PBEsol gives an Au₃Ga₂Al(001) slab (space group Pmmn) (10.5 Å thick layer) an average DOS within approximately ±0.2 eV of the Fermi level of 0.255 states/eV per atom.